Calculated properties

HSE06 run on Sn3Ni2, (0001)-oriented film, ~12 Å thick, outermost Sn replaced by Ge finished: work function = 4.6 eV
HSE06 run on TiHfN (001) surface (No. 12), 4.8-Å-thick slab (remark: doubtful: the average over energy may be far from the value at the Fermi level itself, and can even change the other way) finished: density of states within about 0.2 eV of the Fermi level = 0.273 states/eV per atom
PBEsol run on Nb2TaSr4LiO12 (No. 139) finished: mean electron effective mass = 0.75 electron masses
r2SCAN run on Co2Sc7Se2 (No. 44) finished: lattice constant a = 3.568 Å, lattice constant b = 13.90 Å, lattice constant c = 8.621 Å, density = 4.586 g/cm³, mean distance to the nearest neighbour = 2.647 Å, shortest distance between two atoms = 2.538 Å